Formula, Space group, Case, Method, Remark, Result
"aqueous conversion of [La(C6H4O2)(H2O)7]⁺ (capped square antiprismatic, singlet, ligand bound by 2 phenolic O) to [La(C6H4O2)(H2O)5]⁺ (capped octahedral, singlet, ligand bound by 2 phenolic O)", -, "balanced by liquid water; ligand, in any protonation state: catecholate", r2SCAN-D4/SMD//B3LYP-D4 with no outer waters, not checked against measurements, ΔG°(25 °C) 4.4 kJ/mol
F_i in amorphous Ga₂O₃, -, "site where it relaxes to a fluoride ion in charge state -1, F coordinated to two Ga atoms at 1.89 and 2.07 Å, E_F at the CBM, relative to ½F₂", DFT (r2SCAN), a learned potential made the glass; not checked against measurements; one site in one model, "E_form, charge state -1 -3.57 eV"
gaseous SiI4, -, -, PBE0-D3(BJ), -, distance between bonded Si and I atoms 2.43 Å
wurtzite ZnO, P63mc, "Co on Zn's site, charge +1, spin 2, about Cs symmetry, nucleus: Zn with 4 O at 1.96 to 2.03 Å, 3.23 Å from the atom with the most spin, mean of 2 alike", DD-PBE0 on HSE06 geometries, -, ⁶⁷Zn quadrupolar coupling constant C_Q 9.85 MHz; site spin magnetisation (Voronoi-cell integration) 0.004 electrons
amorphous In-Ga-Zn-O (In:Ga:Zn = 3:1:1), -, "Ga atom (bonded to 4 O at 1.83 to 1.89 Å) (the lower in coupling of 2 such), quenched, defect-free, sample ID 1", DFT (r2SCAN), such values missed their lab check; a learned potential made the glass, C_Q (e²qQ/h) of ⁷¹Ga 15.8 MHz; asymmetry parameter of the nuclear quadrupole interaction 0.62
a-InGaZnO₄ at a low density of 5.53 g/cm³, -, "O atom (bonded to 1 In and 2 Ga; 2.62 Å from the defect) at an O vacancy (charge 0; the missing O was bonded to 1 In, 2 Ga and 1 Zn; nearest metals Zn at 1.5 Å, Ga at 1.7 Å, Ga at 2.3 Å, In at 2.4 Å and Ga at 3.7 Å)", HSE06 on r2SCAN geometries, such values missed their lab check; a learned potential made the glass, ¹⁷O quadrupolar coupling constant C_Q 6.32 MHz
polar orthorhombic (Pca21) ZrO2 with Nb on 12.5% of the cation sites and compensating vacancies on 3.12% of the cation sites, -, "stress-free, one quasi-random Zr27Nb4O64 cell, uniform polarization reversal with the polar and spacer layers swapping roles", DFT (LDA), not checked against measurements, "polarization switching barrier 45.5 meV per formula unit; E_reversed − E_initial (dopants fixed in place) 7.3 meV per formula unit; ferroelectric polarization P_s along c, half of the total reversal 2P_s 59.8 μC/cm²"
SiH₃Cl adsorbate on the clean (111) surface of rhodium, -, "coverage 1.01 per nm², reacted: split into SiCl (on Rh) and 3 × H (on Rh), 3 Si-H bonds opened", r2SCAN+rVV10, -, length of the shortest adsorbate-to-surface Si-Rh bond 2.27 Å; length of the shortest adsorbate-to-surface H-Rh bond 1.77 Å
AlSb, F-43m, Ru on Al's site, DD-RSH-CAM, -, "maximum stable charge state, q_max 1 e; minimum stable charge state -2 e"
NiSi₂ (nickel disilicide), "Fm3̄m, cubic", "unsupported 1.86-nm-thick nanosheet with (111) faces, made, 18 atomic planes, Si termination top and bottom, bulk-truncated d_12(Si–Ni) = 0.78 Å, 300 K, I ∥ [12̄1]", DFT (r2SCAN), not checked against measurements, ballistic electrical conductance per unit transverse length 11.6 G₀/nm; ballistic conductance normalised to cross-sectional area 0.480 ×10¹⁵ S/m²; ballistic conductance per area normalized to the bulk value 0.840; σ/σ_bulk in the constant relaxation time approximation with τ = τ_bulk 0.675
Ir(EtCp)(chd) adsorbed on Ir(111), -, "chd: 1,3-cyclohexadiene", detailed balance with unit sticking on rev-vdW-DF2, this method missed its lab check on binding energies, log10(k_des/s⁻¹) at 200 °C 5.0; log10(k_des/s⁻¹) at 300 °C 7.3; log10(k_des/s⁻¹) at 400 °C 9.0
O vacancy in the vicinity of the a-InGaZnO₄/a-HfO₂ interface, -, "0.7 Å into the amorphous HfO2 from interface 2, total charge +2, reaction: H in the O vacancy + H on a nearby anion → the vacancy + H2", DFT (r2SCAN), one path at one site in one model; the reactants have a lower arrangement; only H's modes are counted; not checked against measurements, "ZPE correction to the forward barrier (H) -0.098 eV; zero-point vibrational energy (ZPVE) correction to the forward barrier height, deuterium case -0.069 eV; ZPE correction to the reverse activation energy (H) -0.055 eV; ZPE(transition state) − ZPE(final state) for deuterium -0.039 eV; ΔE_ZPE (reaction, H) -0.043 eV; zero-point vibrational energy (ZPVE) correction to the energy of reaction, deuterium case -0.030 eV"
defect complex V_O + 2 H near the heterointerface of an amorphous Al₂O₃ film on amorphous InGaZnO₄, -, at a depth of 6.6 Å in amorphous InGaZnO₄ from interface 2, hybrid DFT (HSE06), one site in one model; a lower structure may be missing; includes a wider rearrangement of the stack; not checked against measurements, "binding energy of 2 H relative to free atoms (positive = bound), in charge state +2 before and after 5.61 eV"
hydroxylated α-Al₂O₃(0001) slab carrying 15.3 bridging OH groups per square nanometer of surface, -, "surface O atom (bonded to H and 2 Al, and to Si of the adsorbate; donating 2 H bonds to O; 0.1 Å above the adsorbate-free surface's top heavy atom; one of 2 alike) beside the adsorbed product of the step O-H* + Si2Cl6 → O-Si(SiCl3)Cl2* + HCl (SiCl3 = trichlorosilyl), surface coverage 0.73 nm⁻²", PBEsol ΔSCF on r2SCAN+rVV10 geometries, "its lab check passed, but had no case like this; the product may have lower forms", binding energy E_b of the oxygen 1s level with respect to the vacuum level of the surface without adsorbates (calibrated to one measured line) 536.34 eV; XPS chemical shift of O 1s from the substrate component 2.00 eV
free pair of neutral potassium and thallium atoms, -, "lowest electronic state found, relative to the separated-atom limit", scalar-relativistic r2SCAN, "not checked against measurements; lacks spin-orbit coupling, which matters here", E_int at R = 1 Å 178.7 eV; E_int at R = 1.1 Å 119.7 eV; E_int at R = 1.2 Å 81.53 eV; E_int at R = 1.3 Å 56.19 eV; E_int at R = 1.4 Å 39.07 eV; E_int at R = 1.5 Å 27.38 eV
clean (101̄0)-oriented AlN surface, -, "C atom (in C5H7O2; bonded to H and 2 C) of reacted acetylacetone (enol) (split into C5H7O2 (on Al and N) and H (on N)), surface coverage 1.08 nm⁻²", HSE06 ΔSCF on r2SCAN+rVV10 geometries, not checked against measurements; other products may be lower, shift in carbon 1s binding energy from that of carbon bonded to hydrogen and 2 carbon atoms in acetylacetone vapour -2.01 eV
"surface-bound Mo(NH₃)(CO) on (001)-oriented, Mo/N-terminated beta-phase Mo₂N", -, -, RPBE//rev-vdW-DF2, the same calculation in rev-vdW-DF2 missed its lab check, "energy of formation from Mo(s), CH₄(g), H₂O(g), NH₃(g) and H₂(g) 2.17 eV"
amorphous SiO₂ surface with OH at an areal density of 4.1 nm⁻², -, "Hf atom (in C16H41HfN4; bonded to 4 N, and to O of the surface) of reacted Hf(NEt2)4 (turned into C16H41HfN4 (with H from the slab, on O)), surface coverage 0.34 nm⁻²", r2SCAN ΔSCF on r2SCAN+rVV10 geometries, "its lab check passed, but had no case like this; one small patch, and a learned potential made the glass; the surface is metastable, as it has a lower form; its calibration, in a metal, may not carry over; other products may be lower; less sure for a transition metal in a compound", binding energy E_b of the hafnium 4f7/2 level with respect to the vacuum level of the surface without adsorbates (calibrated to one measured line) 20.63 eV
monoclinic zirconium oxide, "P2₁/c, monoclinic", "As at the Zr position (AsZr), charge 0, spin 1/2, about C1 symmetry, nucleus: O with 1 As at 1.79 Å and 2 Zr at 2.14 to 2.16 Å, 1.79 Å from the atom with the most spin", PBEsol on HSE06 geometries, this charge is never the stable one, ¹⁷O Fermi contact term -2.41 MHz; A_dip(¹⁷O) (A∥ = A_iso + 2A_dip) -7.04 MHz; eQV_zz/h at the ¹⁷O nucleus -4.95 MHz; site spin magnetisation (Voronoi-cell integration) 0.040 electrons
N on O's site in amorphous In-Ga-Zn oxide (In:Ga:Zn = 1:4:1), -, "at an O site originally bonded to Ga at 1.83 Å, Ga at 1.92 Å, Ga at 2.15 Å", HSE06 (relaxed in HSE06), "a learned potential made the glass; not checked against measurements, and a related check on crystals missed; the RPA puts such levels lower in energy; one site in one model; includes a lasting rearrangement of the glass", transition level ε(+1/-1) measured down from the CBM 1.13 eV
gas-phase ion-pair formation e⁻ + MoCp(allyl) → MoCp⁺ + allyl⁻ + e⁻, -, -, B2GP-PLYP-D3(BJ)//ωB97X-D3(BJ), not checked against measurements; a ground state's spin is unsure, thermochemical threshold at 0 K 9.08 eV
"loss of one H atom from adsorbed CH₃C(CH)OH to the Cu(111) surface, leaving CH₃C(C)OH* and H*", -, -, rev-vdW-DF2, this method missed its lab check, E_a from the adsorbed reactant 0.93 eV
PtOF → PtO + F (gas phase), -, -, CCSD(T)//ωB97X-D3(BJ), not checked against measurements; a ground state's spin is unsure, bond dissociation energy (BDE) at 0 K 3.77 eV
C, Fd-3m, "Cl on C's site, charge +2, spin 1/2, about C3v symmetry", r2SCAN on HSE06 geometries, -, combined contribution of all carbon atoms to the net spin magnetisation 0.81 electrons; combined contribution of all chlorine atoms to the net spin magnetisation 0.19 electrons
gas-phase dissociative ionization e⁻ + Sn(iPr)(NMe2)2 → Sn(iPr)(NMe2) + NMe2⁺ + 2 e⁻, -, -, ωB97M-V//ωB97X-D3(BJ), "not checked against measurements; a ground state's spin is unsure; the ion is taken intact, though it has a lower isomer", thermochemical threshold at 0 K 9.93 eV
Hf_Al substitutional defect at the 180° DW on (213̄0) in wz-AlN, -, "-2% biaxial basal-plane strain, IDB* whose step shifts kinks spaced 2½ cells apart, defect in charge state +1, 81 Å² of boundary per defect", PBEsol on r2SCAN+rVV10 geometries, "not checked against measurements; uncorrected for its images' field, which can attract the wall", "activation energy for the domain wall to step through the defect (easier direction) 0.899 eV; E_b (wall step through the defect, harder direction) 0.911 eV; maximum cumulative energy rise as the domain wall passes the defect, easier direction 1.247 eV; maximum cumulative energy rise as the domain wall passes the defect, harder direction 1.272 eV"
amorphous In-Ga-Zn-O (In:Ga:Zn = 2:1:2), -, "O atom (bonded to 1 Ga and 3 Zn; 2.79 Å from the defect) at interstitial H (charge -1; as H on metal; nearest metals Ga at 1.6 Å, Ga at 2.1 Å, Zn at 2.9 Å, Ga at 3.2 Å and Ga at 3.2 Å)", HSE06 on r2SCAN geometries, such values missed their lab check; a learned potential made the glass; usually not the lowest form at this charge, ¹⁷O quadrupolar coupling constant C_Q 2.20 MHz
(0001) face of ruthenium with 25% of its hcp hollows filled by oxygen in a 2×2 superstructure, -, "O atom (bonded to C, and to Ru of the surface; one of 2 alike) of intact adsorbed RuCpEt(CO)2, surface coverage 0.99 nm⁻²", r2SCAN on r2SCAN+rVV10 geometries, "at best metastable, as a reacted form is lower", Q_Bader of O (ground state) -1.12 e; atoms-in-molecules (AIM) charge on O with the core vacancy present and its charge counted -0.74 e; adsorbate Bader electron gain in the core-hole state (overstates charge transfer) 0.84; max–min spread in initial-state O 1s chemical shifts among like atoms 0.05 eV
polar orthorhombic HfO₂ (space group 29) with cation-site Fe at 12.5% and compensating O vacancies on 3.12% of the O sublattice, -, "stress-free, one Hf₂₈Fe₄O₆₂ SQS, homogeneous ferroelectric reversal along the tetragonal-mediated path", r2SCAN+rVV10, -, average volume per cation in the transition-state structure 32.98 Å3; computed band gap (at the transition state) 1.90 eV
c-elemental silicon, -, "Y at an interstitial site (Yᵢ), minimum-energy configuration at every charge state", DD-r2SCAN, the spin is unsure, transition level ε(+1/0) measured from the VBM 0.87 eV; ∂(ε(+1/0) − E_VBM)/∂P -17 meV/GPa; ∂(E_CBM − ε(+1/0))/∂P 0 meV/GPa
Lu-substituted wurtzite GaN (8.33% cation-site substitution), -, "zero stress, one Ga₄₄Lu₄N₄₈ SQS supercell, coherent switching path through the planar layered-hexagonal structure", r2SCAN+rVV10, this method missed its lab check; real films switch at far lower fields, "intrinsic coercive field from the maximum slope of the switching path, forward 36.0 MV/cm; theoretical intrinsic coercivity from the steepest slope of the polarization-reversal path, backward 36.0 MV/cm"
"TiO₂:Y (rutile, 2 Y_Ti + 1 V_O in 8 f.u.)", -, "film orientation: (101), in-plane lattice: clamped to MoO₂, space group: P1, configuration: lowest in energy found, axes: ideal rutile cell", DFT (LDA), the same calculation in PBEsol on the r2SCAN+rVV10 structure missed its lab check, electronic contribution to the permittivity along a 5.28; electronic dielectric constant ε_∞ along b 5.49; high-frequency relative permittivity parallel to the c axis 5.98